According to LDA, the (10-10) surface of SrMgAu2Ga2 [P-3m1] (15.4 Å film) (remark: doubtful: it includes the strain energy of another functional's geometry) has a surface energy per unit area of 1.30 J m-2.

At the GGA-PBEsol level, Co4NiCu2 [R-3m, No. 166] shows a bulk elastic modulus of 218 GPa.

At the HSE level, RhCo2Al3(110) surface [P4/mmm, No. 123] (4.1 Å film) shows a calculated electronic band gap of 0.00 eV.

At the r²SCAN level, tungsten at the tantalum position in K3ScTa2O9 [P-3m1, No. 164] (1 in 6) shows a density of states within about 0.4 eV of the Fermi energy of 0.499 states/eV per atom.

According to GGA-PBEsol, neutral antisite iron on the niobium sublattice (next to 4 Fe and 4 Mn) in Nb4Mn3Fe [Pmmm, No. 47] (32-atom cell) has a mean outward displacement of first-shell atoms from the defect site of 0.003 Å and a max. displacement of host atoms of 0.079 Å.

According to mBEEF, Sc2Au3In(10-10) surface [P-3m1, No. 164] (12.3 Å film) has a vacuum work function of 4.14 eV.

According to HSE, neutral antisite indium on the palladium sublattice (next to 4 In and 8 Pd) in HfPd6In [P4/mmm, No. 123] (32-atom cell, from the pure elements) (remark: doubtful: it includes the strain energy of another functional's geometry) has a formation enthalpy of 0.08 eV.

At the GGA-PBEsol level, Sc4RhPd2Ga [R-3m, No. 166] shows a density of states within about 0.2 eV of the Fermi energy of 0.570 states/eV per atom, a Voigt–Reuss–Hill shear modulus of 39.56 GPa, a Young's modulus E in the Hill approximation of 106.9 GPa, a C11 of 179.2 GPa, a C12 of 95.12 GPa and a C13 of 83.43 GPa.